When AlPPt5 (space group P4/mmm, tetragonal) is calculated with r²SCAN, the superconducting temperature at other mu star (0.10) is 0.00 K and the superconducting temperature at other mu star (0.16) is 0.00 K.